At the r²SCAN+rVV10 level, a (111)-oriented surface of Co (cobalt) [Fd$\bar{3}$m] (9.4 Å film) shows a net spin moment of 1.87 μB/atom.
At the r²SCAN+D3(BJ) level, PtSeS [P3m1] shows a N(E) within ~0.4 eV of E$_{F}$ of 0.086 states/eV per atom.